Simulation summary

Crystal; System; Theory; Remark; Saddle-point energy relative to the initial site, ZPE not included [eV]
out-diffusion of Cl at the C54-TiSi2(131) surface terminated by both Si and Ti; axes a < b < c, 1.4 Cl atoms/nm², from its most stable site 2.15 to 4.3 Å deep to that on the surface; BEEF-vdW on rescaled rev-vdW-DF2 geometries; "not checked against measurements; a host atom moved far off its site; metastable, as a structure with a displaced host atom lies over 1 eV lower; the saddle leads to a state with a displaced host atom; not the effective barrier, as the route passes a lower minimum that would trap the atom"; 0.05
O ingress at the Si-terminated (011) face of IrSi; b < a < c setting, least strongly bound atom of a 5.1 nm⁻² O adlayer (4/cell), the rest staying adsorbed, lowest-energy site ≤ 2.15 Å deep → lowest-energy site 2.15–4.3 Å deep; BEEF-vdW on rescaled rev-vdW-DF2 geometries; "not checked against measurements; the layer reconstructs the surface, and other reconstructions may be lower; a whole plane shifted sideways, so it may depend on the slab's size; metastable, as a structure with another adatom moved lies lower; the saddle leads to a state with a displaced host atom; the saddle leads to a state with another adatom moved; not the effective barrier, as the route passes a lower minimum that would trap the atom"; 1.59
out-diffusion of F at the tetragonal MoSi2(112) surface with Si termination; θ_F = 4.8 nm⁻² (4 atoms/cell), least-bound atom, IS: lowest minimum at depth 2.15–4.3 Å, FS: lowest subsurface minimum at depth ≤ 2.15 Å, rest of the adlayer still adsorbed; r²SCAN+rVV10 on rescaled rev-vdW-DF2 geometries; "not checked against measurements; metastable, as a structure with a displaced host atom lies lower; not the effective barrier, as the route passes a lower minimum that would trap the atom"; 1.23
outward diffusion of F at the W(110) surface; the most weakly bound atom of an adsorbed layer of 10.5 F atoms/nm² (6 per cell), with the others left on the surface, from its most stable site 2.15 to 4.3 Å deep to that up to 2.15 Å deep; r²SCAN+rVV10 on rescaled rev-vdW-DF2 geometries; "not checked against measurements; the saddle leads to a state with another adatom moved; not the effective barrier, as the route passes a lower minimum that would trap the atom"; 0.81
diffusion of subsurface P toward the Al-terminated Al3Ti(110) surface; 1.4 × 10¹⁴ P atoms/cm², migration from the most favorable site 2.15–5 Å deep to the most favorable one no deeper than 2.15 Å; r²SCAN+rVV10 on rescaled rev-vdW-DF2 geometries; "not checked against measurements; metastable, as a structure with a displaced host atom lies over 1 eV lower; the saddle leads to a state with a displaced host atom; not the effective barrier, as the route passes a lower minimum that would trap the atom"; 0.47